Computed values

Within PBEsol, TeSi$_3$O$_8$ (space group C2) is found to have an enthalpy of formation of -2.37 eV atom⁻¹.